Computed values

1. Pb2HfTiO6 [#160]: DFT (PBE) lattice constant a 5.750 Å, lattice constant c 14.28 Å, density 8.973 g/cm³, mean distance to the nearest neighbour 2.073 Å